First-principles data

- Si(100)-(2×1), with one Cl on each dimer atom, one impact of a neutral 5 eV F atom, incident along the normal, on a line that passes 1.91 Å from Si 1.2 Å below the top and 0.14 Å from Si 2.5 Å below the top, slab at 0 K: PBEsol on r2SCAN geometries (remark: not checked against measurements; one trajectory, not a mean) long-term energy change, relaxed F-bearing slab and sputtered species at rest, relative to the intact slab plus the free F projectile -3.01 eV
- rutile titanium(IV) oxide, substitutional Hg on the Ti site, charge -1, spin 1/2, about Ci symmetry, nucleus: O with 2 Ti at 1.93 to 1.94 Å and 1 Hg at 2.13 Å, 2.13 Å from the atom with the most spin, mean of 2 alike: PBEsol on HSE06 geometries (remark: this charge is never the stable one) ¹⁷O hyperfine coupling (A_xx + A_yy + A_zz)/3 -27.7 MHz, anisotropic part b of the ¹⁷O hyperfine interaction (A∥ = a_iso + 2b) -29.5 MHz, ¹⁷O quadrupole coupling constant -6.17 MHz, atomic spin population (Voronoi partitioning) 0.189 electrons